DFT results

Task: estimate the r²SCAN result for the (11-20) WRe3 surface in P-6m2, hexagonal.
Answer: work function 4.37 eV

Q: What does r²SCAN give for LuAl3C3 in P63/mmc, hexagonal?
A: The computed band gap is 0.28 eV.